First-principles data

the gas-phase dissociative electron attachment e⁻ + YEt2(OH) → YEt2 + OH⁻ was studied in B2GP-PLYP-D3(BJ)//ωB97X-D3(BJ) (remark: not checked against measurements), where its thermodynamic energy threshold E_thr at 0 K equals 3.83 eV.

the gas-phase dissociative ionization e⁻ + Co(vtms)(CO)2(NO) → Co(vtms)(CO)(NO)⁺ (rearranged) + CO + 2 e⁻ (vtms: vinyltrimethylsilane) was studied in r2SCAN-D4//ωB97X-D3(BJ) (remark: not checked against measurements), where its thermodynamic energy threshold E_thr at 0 K equals 8.66 eV.

Within CCSD(T)//ωB97X-D3(BJ), the gas-phase dissociative ionization e⁻ + WF5(NH2) → WF5⁺ + NH2 + 2 e⁻ (remark: not checked against measurements) is found to have a thermodynamic energy threshold E_thr at 0 K of 12.49 eV.

the gas-phase dissociative ionization e⁻ + GaMe3(py) → GaMe2(py)⁺ + CH3 + 2 e⁻ (py: pyridine) was studied in r2SCAN-D4//ωB97X-D3(BJ) (remark: not checked against measurements), where its thermodynamic energy threshold E_thr at 0 K equals 7.65 eV.

the gas-phase ion-pair formation e⁻ + Co(MeCp)(chd) → Co(chd)⁺ + MeCp⁻ + e⁻ (chd: 1,3-cyclohexadiene) was studied in r2SCAN-D4//ωB97X-D3(BJ) (remark: not checked against measurements), where its thermodynamic energy threshold E_thr at 0 K equals 9.01 eV.

the gas-phase dissociative ionization e⁻ + AlCl(SMe) → AlCl + SMe⁺ (rearranged) + 2 e⁻ was studied in ωB97M-V//ωB97X-D3(BJ) (remark: not checked against measurements), where its thermodynamic energy threshold E_thr at 0 K equals 9.46 eV.

the gas-phase ion-pair formation e⁻ + YCl3(NMe3) → YCl3⁻ + NMe3⁺ + e⁻ was studied in r2SCAN-D4//ωB97X-D3(BJ) (remark: not checked against measurements), where its thermodynamic energy threshold E_thr at 0 K equals 7.58 eV.

the gas-phase dissociative electron attachment e⁻ + As(iPr)3 → As(iPr)2 + iPr⁻ was studied in ωB97M-V//ωB97X-D3(BJ) (remark: not checked against measurements), where its thermodynamic energy threshold E_thr at 0 K equals 2.73 eV.

Within CCSD(T)//ωB97X-D3(BJ), the gas-phase ion-pair formation e⁻ + BMe3(PMe3) → BMe2(PMe3)⁺ + CH3⁻ + e⁻ (remark: not checked against measurements) is found to have a thermodynamic energy threshold E_thr at 0 K of 8.39 eV.

the gas-phase ion-pair formation e⁻ + LaCl3(NMe3) → LaCl2(NMe3)⁺ + Cl⁻ + e⁻ was studied in PBE0-D3(BJ)//ωB97X-D3(BJ) (remark: not checked against measurements), where its thermodynamic energy threshold E_thr at 0 K equals 7.02 eV.

Within B2GP-PLYP-D3(BJ)//ωB97X-D3(BJ), the gas-phase dissociative electron attachment e⁻ + Ti(vinyl)(NMe2)3 → Ti(NMe2)3⁻ + C2H3 (remark: not checked against measurements; a ground state's spin is unsure) is found to have a thermodynamic energy threshold E_thr at 0 K of 3.43 eV.

Within r2SCAN-D4//ωB97X-D3(BJ), the gas-phase dissociative electron attachment e⁻ + MgCpCl → MgCl⁻ + Cp (remark: not checked against measurements) is found to have a thermodynamic energy threshold E_thr at 0 K of 2.05 eV.